Simulation summary

Compound	System	Functional	Remark	Result
amorphous InGaO_x (In/Ga = 1/5)	Ga atom (bonded to 4 O; 3.81 Å from the defect) at interstitial H (charge -1; as a hydroxyl; nearest metals Ga at 2.5 Å, In at 2.7 Å, Ga at 2.7 Å, Ga at 2.9 Å and Ga at 2.9 Å)	DFT (r2SCAN)	not checked against measurements; a learned potential made the glass; metals trap two of the electrons, and in HSE06 such forms are almost never as stable as charge +1; without the cell's charged background, about 0.2 eV higher per unit of positive charge; with the core hole its sign may differ	initial-state Ga 1s binding energy relative to the average for gallium in the defect-free film -0.15 eV; initial-state chemical shift of the Ga 1s XPS binding energy from the same atom's defect-free value -0.05 eV
aqueous cleavage of the Si-H bond of SiH(NH2)2-H (a cluster model of hydrogen-rich nitride or polysilazane) by water	3 further explicit waters, in pure water, an alternative to the lowest path found, associative path	ωB97M-V/C-PCM//B3LYP-D4	this method missed its lab check	maximum Gibbs energy rise from the reactants or any minimum to a later transition state at 25 °C 85.6 kJ/mol